DFT results

Crystal  Space group  Functional  Shear modulus [GPa]  Young's modulus [GPa]
C₃Ga₂Ta₅  R-3m, no. 166  DFT-PBEsol  143  356
NbNi4  I4/m  DFT-r2SCAN  77  209
AsC₁₈Ga₁₇Nb₃₆  P-6m2, no. 187  DFT-r2SCAN  109  274
NbS₃SeW  Pm, no. 6  r²SCAN+D4  33  82
As₃CsHf₂O₁₂  R-3c, no. 167  r²SCAN+rVV10  43  112
N₅Sc₈  R-3m, no. 166  r²SCAN+rVV10  71  180
BNi₄Tb  P6/mmm, no. 191  DFT-r2SCAN  84  218
Ag2MgGeSe4  I-4  DFT-r2SCAN  14  39
Cd₃Li₃Sn  R-3m, no. 166  DFT-r2SCAN  25  63
luzonite-type Ga₃InP₄  -  r²SCAN+rVV10  49  124
CaDy2Te4  P2/m  r²SCAN+rVV10  25  61
La₄Ru  I4₁/amd, no. 141  DFT-r2SCAN  16  40
NiAs-type PtBi  P63/mmc  r²SCAN+rVV10  33  92
Sc10Bi3Te3  P-62m  r²SCAN+rVV10  37  95
GeO₅Sn₃  P2₁, no. 4  DFT-r2SCAN  27  66
BiLiRh₂  Fm-3m, no. 225  DFT-r2SCAN  24  69